compound, symmetry, method, calculated band gap [eV], experiment
orthorhombic ZnAl₄Se₃, #31, HSE06, 0.94, -
W3SeS5, Cmc21, r²SCAN+rVV10, 1.06, -
orthorhombic CdZn₂O₃, #36, HSE06, 1.88, -
Mg3Zn5Pt4O16, Cm, HSE06, 2.72, -
monoclinic arsenic triselenide (As₂Se₃), #12, HSE06, 1.06, "As2Se3 (amorphous): optical gap = 1.76 eV (300 K, liquid quenched)"
SrGa2SiO6, P21/c, r2SCAN, 4.15, -
tetragonal MgAl₂GeSb₄, #121, HSE06 with spin-orbit coupling, 0.89, -
Ni8AuSn4Te8, P63/mmc, r2SCAN, 0.00, -
HgZnSn2P4, I-4, HSE06, 1.09, -
cubic aluminum nitride (AlN), #225, HSE06, 6.16, "AlN (wurtzite, P63mc): band gap = 6.1 eV (0 K)"
hexagonal Be₃TaN₃, #187, r2SCAN, 1.68, -
RhP2O6, C2/c, r2SCAN, 1.82, -
Mg23OsMo8O48, P1, HSE06, 2.00, -
tetragonal TlBa₆Lu₂Ta₃O₁₈, #87, HSEsol, 4.42, -
ScTi3Sn7SbO16, C2/m, PBEsol, 0.92, -
Sr6Si2O9Te, Fm-3m, HSE06, 5.24, -
tetragonal CeCmO₄, #123, HSE06, 1.36, -
BiScO3, Pnma, HSE06, 3.82, -
monoclinic KBC₆H₂, #12, HSE06, 1.26, -
tetragonal Cu₆SnWS₈, #115, HSE06, 0.58, -
Lu3Y3NiCuGe4, P2/c, r2SCAN, 0.00, -
monoclinic GdAl₂₃Si₆O₄₈, #6, HSE06, 6.38, -
monoclinic MgAu₂O₄, #15, HSE06, 2.80, -
monoclinic NbVO₅, #11, r²SCAN+rVV10, 2.20, -